Calculations on BiNbO5 in P-1 with r2SCAN+rVV10 yield a density of 6.56 g/cm3, an energy relative to competing phases of 36 meV per atom and a crystal binding energy relative to isolated atoms of 5.36 eV atom⁻¹.
Calculations on NiSc2O4 in Pnma with r2SCAN+U yield a density of 4.81 g/cm3 and an energy relative to competing phases of 143 meV per atom.